DFT results

When the reaction Si-H* + Si(nPr)Cl3 → Si-Si(nPr)Cl2* + HCl (ligand exchange on a hydrogen-ended surface) on Si(100)-(2×1), with one H on each dimer atom (1.18 nm² cell) is calculated with ωB97M-V//r²SCAN+rVV10 (remark: not checked against measurements), the activation energy with respect to the adsorbed reactant is 2.00 eV, the energy of the transition state above the separated reactants is 1.52 eV, the reverse barrier from the adsorbed products is 1.32 eV and the overall energy barrier including desorption (largest rise from any state to a later one) is 2.00 eV.